Calculated properties

r2SCAN+rVV10 run on orthorhombic CsLuZnTe2Se [Cmcm] finished: field gradient Vzz (Te) = 20.1 ×10²¹ V/m², field gradient's asymmetry (Te) = 0.08, field gradient Vzz (Se) = 11.9 ×10²¹ V/m², field gradient's asymmetry (Se) = 0.08
r2SCAN run on monoclinic K3VO2S2 [P2_1/c] finished: volume = 23.8 Å³/atom